DFT results

* Ag₂NbO₂(PO₄) [C2/m, #12]: r2SCAN meta-GGA electrons per atom (filled shells, O 2p) 4.9, band centre from the valence band top (filled shells, O 2p) -3.58 eV
* Sc₄Cr₂Ga₃C₃ [C2/c, #15]: r2SCAN meta-GGA electrons per atom (filled shells, Ga 4p) 2.3, band centre from the Fermi level (filled shells, Ga 4p) -2.70 eV, electrons per atom (filled shells, C 2p) 3.3, band centre from the Fermi level (filled shells, C 2p) -3.17 eV
* Ca₂Si [P6₃/mmc, #194]: r2SCAN meta-GGA absorption of a small sphere in water (400 to 700 nm) 14 μm²/μm³, absorption of a small sphere in water (700 to 1350 nm) 1.9 μm²/μm³
* KHgMnCl₅ [C2/c, #15]: r2SCAN+U+rVV10 hole mass (at 13° from the normal to the bc plane) 1.5 m_e, hole mass (at 13° from c) 6.7 m_e
* ordered Hf₀.₅Ti₀.₅Fe₂ [F-43m, #216]: r2SCAN meta-GGA states at the Fermi level 0.59 per eV per atom
* NaTlPtO₄ [Imma, #74]: r2SCAN meta-GGA formation energy -1.01 eV per atom
* BaYS2 [R3m]: r2SCAN+rVV10 interband ε2 (3 eV) 1.2, interband ε2 (5 eV) 4.5
* ScHfPt₄Ge₂ [Amm2, #38]: r2SCAN meta-GGA permittivity at 633 nm (ε1) 14, permittivity at 633 nm (ε2) 20
* Mg₃Ir₂In₃ [P-62m, #189]: r2SCAN meta-GGA field gradient Vzz (Mg) 2.49 ×10²¹ V/m², field gradient's asymmetry (Mg) 0.65, quadrupole coupling size (Mg) 12.0 MHz, highest NQR line (Mg) 3.36 MHz, field gradient Vzz (In) 11.3 ×10²¹ V/m², field gradient's asymmetry (In) 0.93
* Sc₆AgAu₅ [Cmmm, #65]: r2SCAN meta-GGA mean Bader basin volume (Sc) 11.2 Å³, mean Bader basin volume (Ag) 24.0 Å³, mean Bader basin volume (Au) 28.5 Å³
* LaPd₇O₁₂ [Im-3, #204]: r2SCAN meta-GGA net magnetic moment 0.05 μB per atom
* Ti₂Cu₃Al [P6₃/mmc, #194]: r2SCAN meta-GGA interband ε2 (0.5 eV) 71, interband ε2 (0.75 eV) 59, interband ε2 (1 eV) 42, interband ε2 (1.25 eV) 33, interband ε2 (1.5 eV) 25, interband ε2 (2 eV) 18
* EuRhF6 [Fm-3m]: r2SCAN meta-GGA electrons per atom (filled shells, Eu 5d) 0.9, band centre from the valence band top (filled shells, Eu 5d) -4.53 eV, electrons per atom (filled shells, Eu 4f) 6.2, band centre from the valence band top (filled shells, Eu 4f) -1.12 eV, electrons per atom (filled shells, Rh 4d) 6.9, band centre from the valence band top (filled shells, Rh 4d) -2.02 eV
* PdTi₃S₆ [P-31c, #163]: r2SCAN meta-GGA electrons per atom (filled shells, Pd 4d) 9.0, band centre from the Fermi level (filled shells, Pd 4d) -2.98 eV, electrons per atom (filled shells, Ti 3d) 2.7, band centre from the Fermi level (filled shells, Ti 3d) -3.37 eV, electrons per atom (filled shells, S 3p) 4.6, band centre from the Fermi level (filled shells, S 3p) -3.84 eV
* Na₂CdSiS₄ [I-4, #82]: r2SCAN meta-GGA electron density of states mass 0.33 m_e, effective density of conduction states at 300 K 4.7e+18 per cm³, distance to the next conduction band 0.93 eV, hole mass 1.7 m_e, hole density of states mass 2.7 m_e, effective density of valence states at 300 K 1.1e+20 per cm³
* RbLiNbF6 [P-31c]: r2SCAN meta-GGA volume 16.9 Å³ per atom
* AuAsTe [Cm, #8]: r2SCAN+rVV10 reflectance (450 nm) 55 %, reflectance (550 nm) 55 %, reflectance (633 nm) 61 %, reflectance (650 nm) 62 %
* C₂₂H₁₅Cl₂O₆P [P1, #1]: r2SCAN+rVV10 bulk modulus 12 GPa
* Sc₂RuAl₃ [P6₃/mmc, #194]: r2SCAN meta-GGA bulk modulus 121 GPa
* Hf₆MnZn₅ [Immm, #71]: r2SCAN meta-GGA interband ε2 (0.5 eV) 27, interband ε2 (0.75 eV) 22, interband ε2 (1 eV) 30, interband ε2 (1.25 eV) 31, interband ε2 (1.5 eV) 31, interband ε2 (2 eV) 27
* YClF₂ [Cmcm, #63]: r2SCAN meta-GGA hole mass (along c) 0.84 m_e, hole mass (along b) 16 m_e, hole mass (along a) 32 m_e
* La₃Ti₂TaO₁₁ [Pmc2₁, #26]: r2SCAN meta-GGA electron mass (along a) 0.95 m_e, electron mass (along c) 3.5 m_e
* CaLa₂N [R-3m, #166]: r2SCAN+rVV10 plasma frequency 1.59 eV, rms Fermi velocity 1.99 ×10⁵ m/s, resistivity times mean free path 43.4 ×10⁻¹⁶ Ω m², lowest plasma frequency 1.11 eV, highest plasma frequency 1.79 eV, resistivity times mean free path along best axis 36.2 ×10⁻¹⁶ Ω m²
* Tl2InAlSe4 [C2]: r2SCAN+rVV10 distance to the next valence band 0.34 eV
* CaAlGe [P-6m2, #187]: r2SCAN meta-GGA interband ε2 (3 eV) 11, interband ε2 (5 eV) 6.9
* LiNdSn [P63mc]: r2SCAN meta-GGA mean Bader charge (Li) 0.84 e, mean Bader charge (Nd) 1.39 e, mean Bader charge (Sn) -2.23 e
* Sc₂GeAs [Cmcm, #63]: r2SCAN meta-GGA wavelength (dip in reflectance) 650 nm, reflectance (dip in reflectance) 39 %
* Tl₂CaBr₈ [C2/m, #12]: r2SCAN+rVV10 volume 34.4 Å³ per atom
* Ca₃MnBr₂Cl₆ [C2/m, #12]: r2SCAN+U+rVV10 volume 27.3 Å³ per atom
* Sr₃BiMnO₆ [P2₁/c, #14]: r2SCAN+U shifted to the HSE06 gap refractive index at 589 nm (along b) 2.03, refractive index at 589 nm (at 13° from c) 2.09, refractive index at 589 nm (at 32° from a) 2.11
* ZrCrAl₅ [P4/mmm, #123]: r2SCAN meta-GGA interband ε2 (0.5 eV) 25, interband ε2 (0.75 eV) 26, interband ε2 (1 eV) 18, interband ε2 (1.25 eV) 17, interband ε2 (1.5 eV) 15, interband ε2 (2 eV) 16
* Sr₂LaSbO₆ [R-3, #148]: r2SCAN meta-GGA bulk modulus 126 GPa